With G₀W₀@r²SCAN, with the vacuum from r²SCAN, we obtain for the (010) surface of Ge2Se3S in P2 (remark: about 0.5 eV more on a face of like energy) an ionization energy (G0W0) of 6.59 eV and a depth of the G0W0 quasiparticle conduction band edge below the vacuum level of 4.32 eV.
With r²SCAN+rVV10, we obtain for In$_{8}$As$_{6}$Te$_{3}$ in P31m a density of 5.65 g/cc, a signed distance to the hull of all other phases (positive above) of 32 meV per atom, a cohesive energy E$_{c}$ of 3.11 eV atom⁻¹ and a Fermi-level density of states of 0.05 per eV per atom.